When an H atom (neighbours Zn at 1.64 Å (which has 3 O), Zn at 1.80 Å (3 O); nearest O at 2.85 and 2.92 Å) at an O vacancy holding one H (charge 0; as H on metal; the missing O was bonded to 1 In and 3 Zn; nearest metals Zn at 1.8 Å, Zn at 2.3 Å, Zn at 2.3 Å, In at 3.1 Å and Zn at 3.6 Å) in amorphous In-Ga-Zn oxide (In:Ga:Zn = 2:1:2) is calculated with r²SCAN (remark: not checked against measurements; a learned potential made the glass; this form is never the stable one in HSE06), the ¹H Fermi contact hyperfine coupling is 72.6 MHz, the ¹H hyperfine interaction along the principal axis of weakest coupling is 69.3 MHz, the middle eigenvalue of the ¹H hyperfine matrix (ordered by magnitude) is 70.3 MHz and the ¹H HFCC (largest-magnitude principal component) is 78.3 MHz.
We ran optB88-vdW//rev-vdW-DF2 on the Co(CH₂CHCH₂)(CO)₃* fragmentation step giving Co(CO)₃* + CH₂CHCH₂* on a CoSi₂(110) slab with an Co/Si mixed termination (remark: the same calculation in rev-vdW-DF2 missed its lab check; an adsorbed state has a lower form, perhaps behind a barrier; the path may rise further; only an estimate, as no saddle converged; further bonds break past the saddle) and found that its activation energy (E_a) relative to the adsorbed reactant state is 0.09 eV.
We ran HSE06 on r²SCAN geometries on aluminum interstitial at the C-core Lomer edge dislocation in SiC (F-43m, #216) (Burgers vector 1/2⟨110⟩, line along ⟨110⟩, glide plane (001), core structure: 5/7 ring, one defect per 12.3 Å of line) (remark: the same calculation in r2SCAN missed its lab check in Si; the crystal between the cell's cores is strongly sheared) and found that its dislocation binding energy for a Fermi level 0.34 eV above the valence band maximum, positive if attractive is 2.11 eV and its dislocation binding energy for a Fermi level 2.18 eV above the valence band maximum, positive if attractive is 5.34 eV.
When the gas-phase ligand exchange between Ir(acac)(CO)₂ and AlH(CH₃)₂ yielding IrH(CO)₂ and Al(acac)(CH₃)₂ (acac: acetylacetonate) is calculated with PW6B95-D3(BJ)//ωB97X-D3(BJ) (remark: not checked against measurements; a lower saddle may exist), the singlet TS enthalpy at 298 K with respect to the isolated reactants (step 2 of 2) is -132.8 kJ mol⁻¹.
We ran r²SCAN + transition-state theory with a kT/h prefactor on a regular Si-O bond near the interface of SiO₂ on the polar faces of 4H-SiC (model 4) (1.4 Å into the amorphous SiO2 from interface 1, the Si face, (0001), of 4H-SiC against SiO2, total charge 0, reaction: Si-O + H2O → Si-OH + H-O) (remark: one path at one site in one model; not checked against measurements) and found that its log10 of the ZPE-corrected forward rate constant in s⁻¹ at 125 °C is -4.0, its log10 of the ZPE-corrected forward rate constant in s⁻¹ at 400 °C is 3.2, its zero-point-corrected log10 of the reverse reaction rate in s⁻¹ at 125 °C is 6.5 and its zero-point-corrected log10 of the reverse reaction rate in s⁻¹ at 400 °C is 9.3.
When an O atom (bonded to 1 Ga and 3 Zn; 2.81 Å from the defect) at an O vacancy with one H 2.4 Å away (charge -1; as H on metal; the missing O was bonded to 4 Zn; the metals nearest to the vacant site are Zn at 1.6 Å, Zn at 1.6 Å, Zn at 1.8 Å, Zn at 2.3 Å and Zn at 3.2 Å) in amorphous Ga-Zn oxide (Ga:Zn = 1:5) is calculated with HSE06 on r²SCAN geometries (remark: such values missed their lab check; a learned potential made the glass; the structure isn't a minimum in HSE06; it may ionize in a larger cell; metals trap two of the electrons, and in HSE06 such forms are almost never as stable as charge +1; the sign means little, as η is near 1), the ¹⁷O quadrupole coupling constant (C_Q) is -3.28 MHz.
We ran harmonic transition-state theory on rev-vdW-DF2 on CH₃C(CH₂)CH₂* → CH₃C(CH)CH₂* + H*, Al/Cu-terminated θ-CuAl₂(101) (remark: this method missed its lab check on barriers) and found that its 300 °C reverse rate constant per site at unit coverages, log10(k/s⁻¹) is 4.8.
We ran rev-vdW-DF2 on SiHI2 adsorbed on Si-terminated MnP-type RhSi(011) (axes b < a < c) precovered with 4.4 PF3 per nm² (1.58 nm² cell) and found that its q_Bader(ads) is 0.09 e, its work function change upon adsorption, ΔΦ is -0.09 eV and its top harmonic vibrational frequency of the adsorbed species is 2182 cm⁻¹.
When the reaction Rh(acac)(cod)* → Rh(cod)* + acac* on Rh(211) precovered with 4.5 Si per nm² (1.78 nm² cell, acac: acetylacetonate, cod: 1,5-cyclooctadiene) is calculated with RPBE//rev-vdW-DF2 (remark: the clean surface was searched harder than the layer; only an estimate, as no saddle converged; it binds differently on the clean surface), the coverage-induced shift of the transition-state energy from its clean-surface value, both relative to the gas phase is 0.08 eV.
When the complex formed by a Be interstitial and Fe substituting for Ga (Beᵢ–Fe_Ga) in wurtzite GaN (global-minimum configuration found for each charge state) is calculated with r²SCAN (remark: not checked against measurements), the donor level (+1/0) above E_v is 2.19 eV, the d(E_T − E_V)/dp, +1/0 level is 21 meV/GPa and the pressure derivative of the (+1/0) level depth below the conduction-band minimum is 15 meV/GPa.
When an ordered alloy with Ir on 1 of 16 Ru sites in Ru (P63/mmc) (neutral Ru15Ir cell of symmetry P-6m2, in tension along [0001], other stresses relaxed) is calculated with r²SCAN, the σ_true (tension, ε = 11%) is 44.2 GPa, the σ_true (tension, ε = 12.5%) is 43.7 GPa and the σ_true (tension, ε = 15%) is 42.1 GPa.
When Co(tmeda)(CH3)Cl adsorbed on Co(0001) (tmeda: tetramethylethylenediamine) is calculated with rev-vdW-DF2 (remark: this method missed its lab check; some starts fell apart, so it may be short-lived), the formation energy referenced to solid Co and gas-phase CH₄, NH₃, HCl and H₂ is 4.36 eV.
We ran r²SCAN-D4/SMD//B3LYP-D4 with 12 explicit outer waters on the conversion of [MoO(OH)₃(H₂O)] to [MoO(H₂PO₄)(OH)₂(H₂O)₂] by uptake of one H₃PO₄ molecule in water (ligand, in any protonation state: phosphate) (remark: not checked against measurements, and ωB97M-V/SMD's mean absolute error on binding constants is 2.5 log units) and found that its log K at 25 °C is 1.6.
We ran LC-ωPBE-D3(BJ)/SMD//B3LYP-D4 on the aqueous cleavage of the Si-N bond of Si(NHSiH3)(NH2)2-NH2 (a cluster model of silicon nitride) by H3PO4 with H3O⁺ (3 further explicit waters, etchant at 1 mol/L, its parts already together, associative path) (remark: this method missed its lab check; ωB97M-V's Si-N barriers are far below those from measured etch rates) and found that its ΔG‡(25 °C, largest rise from reactants or any earlier minimum, incl. off-path) is 44.1 kJ mol⁻¹ and its log10 k (Eyring, per bond, k in s⁻¹, 25 °C, 1 M preassociated etchant) is 5.1.
When CdTe (F-43m) (in biaxial tension in (100), equal strains in the plane, free along its normal) is calculated with HSE06 on r²SCAN geometries (remark: past the first instability in r2SCAN; on a coarse k-mesh that may miss the band edges), the bandgap at the r2SCAN peak stress is 0.00 eV.
We ran r²SCAN ΔSCF on r²SCAN+rVV10 geometries on a surface Hf atom (bonded to 6 O, and to Br of the adsorbate; 1.9 Å below the adsorbate-free surface's top heavy atom) beside reacted HBr (split into Br (on Hf) and H (on O)) on hydroxyl-terminated monoclinic HfO₂ (-111) (terminal OH: 2.3 nm⁻², bridging OH: 2.3 nm⁻², H₂O: 2.3 nm⁻²) (θ = 0.76 nm⁻²) (remark: its lab check passed, but had no case like this; its calibration, in a metal, may not carry over; other products may be lower; less sure for a transition metal in a compound) and found that its BE(Hf 4f7/2) relative to E_vac of the surface prior to adsorption (single-line experimental calibration) is 21.02 eV.